Simulation summary

r²SCAN predicts that a substitutional Y impurity at the Ga site in alpha-Ga₂O₃ in R3̄c, #167 (uncharged) has an off-center displacement of Y of 0.20 Å.